Task: estimate the PBEsol result for orthorhombic MgPb$_3$Se$_2$Te$_2$ (No. 35) (remark: doubtful).
Answer: hole effective mass m$_h$* harmonically averaged over directions 0.101 m_e

Task: estimate the r2SCAN result for orthorhombic barium lanthanum oxide (BaLa$_2$O$_4$) (No. 63) (-0.75% uniaxial strain parallel to [100]) (remark: doubtful).
Answer: hole effective mass m$_h$* harmonically averaged over directions 1.759 m_e

Task: estimate the LDA result for trigonal Y$_2$STeH$_2$ (No. 164).
Answer: hole effective mass m$_h$* harmonically averaged over directions 0.351 m_e

Q: What does PBEsol give for RbMgAs (P4/nmm) (on the lattice of RbMgSb) (remark: doubtful)?
A: The hole effective mass m$_h$* harmonically averaged over directions is 0.822 m_e.

Task: estimate the TASK result for tetragonal cadmium tin zinc telluride (CdSnZn$_2$Te$_4$) (No. 82).
Answer: hole effective mass m$_h$* harmonically averaged over directions 0.508 m_e

Q: What does SOGGA11 give for orthorhombic PbH$_3$BrClF (No. 62) (at p = 1 GPa)?
A: The hole effective mass m$_h$* harmonically averaged over directions is 2.943 m_e.

Q: What does TASK give for RbAlSe2O8 (P-3m1) (at 8 GPa) (remark: doubtful)?
A: The hole effective mass m$_h$* harmonically averaged over directions is 2.047 m_e.

Q: What does r2SCAN give for cubic cadmium titanium oxide (Cd$_6$TiO$_8$) (No. 225) (at p = 6 GPa)?
A: The hole effective mass m$_h$* harmonically averaged over directions is 0.843 m_e.